At the r2SCAN level, S on Si's site near the interface of pseudomorphic Si0.75Ge0.25 on Si(001) (depth 2.1 Å in Si0.75Ge0.25 from interface 1, 4 Si nearest neighbours) (remark: one site in one model; shallow levels aren't counted) shows a lowest-energy charge state with the Fermi level at the Si0.75Ge0.25 valence band edge of 2 e and a stable charge state at the CBM of Si0.75Ge0.25 of 0.00 e. At the HISS level, a near-interfacial Ge_i defect in a heterostructure of HfO2/SiO2 on Si0.75Ge0.25(001) epitaxially strained to Si (7.0 Å into the Si0.75Ge0.25 from interface 4, the lower (001) face of Si0.75Ge0.25 against SiO2, bonded to 2 Ge + 4 Si at charge +2, bonded to 3 Si at charge -2) (remark: one site in one model; shallow levels aren't counted) shows a lowest-energy charge state with the Fermi level at the Si0.75Ge0.25 valence band edge of 2 e and a stable charge state at the CBM of Si0.75Ge0.25 of -1 e. At the HISS level, a Si dangling bond (backed by two Si and one O) with added O near the interface of SiO2 on Si0.75Ge0.25(001) strained to Si (z = 0.8 Å into Si0.75Ge0.25, with z = 0 at interface 2) (remark: one site in one model; shallow levels aren't counted; a lower structure may be missing; the passivant also bonds to other atoms) shows a lowest-energy charge state with the Fermi level at the Si0.75Ge0.25 valence band edge of 0.00 e and a stable charge state at the CBM of Si0.75Ge0.25 of -1 e.